Within r²SCAN+rVV10, TlCdCl$_3$ (No. 62) is found to have a field gradient Vzz (Tl) of -3.55 ×10²¹ V/m², a field gradient's asymmetry (Tl) of 0.21, a field gradient Vzz (Cd) of 3.48 ×10²¹ V/m² and a field gradient's asymmetry (Cd) of 0.80.
CeMgTcN$_3$ (No. 11) was studied in DFT (r2SCAN), where its field gradient Vzz (Mg) equals 1.53 ×10²¹ V/m², its field gradient's asymmetry (Mg) equals 0.38, its quadrupole coupling size (Mg) equals 7.35 MHz, its highest NQR line (Mg) equals 2.15 MHz, its field gradient Vzz (Tc) equals 8.68 ×10²¹ V/m² and its field gradient's asymmetry (Tc) equals 0.23.
Within r²SCAN+rVV10, BaCaAsH (P63mc) is found to have a field gradient Vzz (H) of 0.11 ×10²¹ V/m², a field gradient's asymmetry (H) of 0.00, a quadrupole coupling size (H) of 0.0076 MHz and a highest NQR line (H) of 0.0057 MHz.
Within DFT (r2SCAN), Ce$_2$NiGa$_{10}$ (No. 139) is found to have a field gradient Vzz (Ni) of -1.76 ×10²¹ V/m², a field gradient's asymmetry (Ni) of 0.47, a quadrupole coupling size (Ni) of 6.88 MHz and a highest NQR line (Ni) of 3.57 MHz.
C$_{18}$H$_6$Br$_2$Cl$_6$N (No. 2) was studied in r²SCAN+rVV10, where its field gradient Vzz (N) equals -9.43 ×10²¹ V/m², its field gradient's asymmetry (N) equals 0.31, its quadrupole coupling size (N) equals 4.66 MHz and its highest NQR line (N) equals 3.86 MHz.
MgNi (No. 194) was studied in DFT (r2SCAN), where its field gradient Vzz (Ni) equals -3.39 ×10²¹ V/m², its field gradient's asymmetry (Ni) equals 0.43, its quadrupole coupling size (Ni) equals 13.3 MHz and its highest NQR line (Ni) equals 6.84 MHz.
Within DFT (r2SCAN), Nb$_5$Te$_4$ (No. 87) is found to have a field gradient Vzz (Te) of 8.46 ×10²¹ V/m² and a field gradient's asymmetry (Te) of 0.41.
Rb$_4$CuPu$_3$O$_{12}$ (No. 1) was studied in r²SCAN+U, where its field gradient Vzz (Cu) equals -9.35 ×10²¹ V/m², its field gradient's asymmetry (Cu) equals 0.03, its quadrupole coupling size (Cu) equals 49.8 MHz and its highest NQR line (Cu) equals 24.9 MHz.
Within r²SCAN+U, sanguite (KCuCl3) (P21/c) is found to have a field gradient Vzz (K) of -1.41 ×10²¹ V/m², a field gradient's asymmetry (K) of 0.82, a quadrupole coupling size (K) of 2.05 MHz, a highest NQR line (K) of 1.14 MHz, a field gradient Vzz (Cu) of -13.0 ×10²¹ V/m² and a field gradient's asymmetry (Cu) of 0.03.
Within DFT (r2SCAN), Mn$_3$NiIr$_{12}$ (No. 123) is found to have a field gradient Vzz (Ni) of 0.87 ×10²¹ V/m², a field gradient's asymmetry (Ni) of 0.00, a quadrupole coupling size (Ni) of 3.41 MHz and a highest NQR line (Ni) of 1.70 MHz.
Within DFT (r2SCAN), V$_6$MnFe (No. 123) is found to have a field gradient Vzz (Mn) of -0.17 ×10²¹ V/m², a field gradient's asymmetry (Mn) of 0.00, a quadrupole coupling size (Mn) of 1.33 MHz, a highest NQR line (Mn) of 0.398 MHz, a field gradient Vzz (Fe) of 0.24 ×10²¹ V/m² and a field gradient's asymmetry (Fe) of 0.00.
Within DFT (r2SCAN), PbBiO$_2$Br (No. 63) is found to have a field gradient Vzz (Pb) of -8.03 ×10²¹ V/m², a field gradient's asymmetry (Pb) of 0.44, a field gradient Vzz (Bi) of -32.4 ×10²¹ V/m², a field gradient's asymmetry (Bi) of 0.24, a quadrupole coupling size (Bi) of 330 MHz and a highest NQR line (Bi) of 54.8 MHz.
Tl$_4$Pu$_3$TiS$_8$ (No. 166) was studied in r²SCAN+rVV10, where its field gradient Vzz (Ti) equals -6.94 ×10²¹ V/m², its field gradient's asymmetry (Ti) equals 0.00, its quadrupole coupling size (Ti) equals 41.5 MHz and its highest NQR line (Ti) equals 8.88 MHz.
Within r²SCAN+rVV10, Cs$_5$KI$_6$ (No. 12) is found to have a field gradient Vzz (K) of 0.103 ×10²¹ V/m², a field gradient's asymmetry (K) of 0.28, a quadrupole coupling size (K) of 0.150 MHz and a highest NQR line (K) of 0.076 MHz.
LaPd$_8$Ga$_4$ (No. 139) was studied in DFT (r2SCAN), where its field gradient Vzz (La) equals -2.74 ×10²¹ V/m², its field gradient's asymmetry (La) equals 0.00, its quadrupole coupling size (La) equals 13.7 MHz, its highest NQR line (La) equals 2.93 MHz, its field gradient Vzz (Ga) equals 6.05 ×10²¹ V/m² and its field gradient's asymmetry (Ga) equals 0.18.
Within DFT (r2SCAN), Pr$_2$Ti$_3$O$_8$Cl$_2$ (No. 60) is found to have a field gradient Vzz (Cl) of -3.64 ×10²¹ V/m², a field gradient's asymmetry (Cl) of 0.94, a quadrupole coupling size (Cl) of 7.19 MHz and a highest NQR line (Cl) of 4.09 MHz.